Calculations on wurtzite-derived magnesium germanium nitride with the study of doping limits (r2SCAN, against HSE06's band edges) yield a p-type doping limit above the valence-band top of 1.15 eV and a n-type doping limit below the conduction-band bottom of 0.73 eV.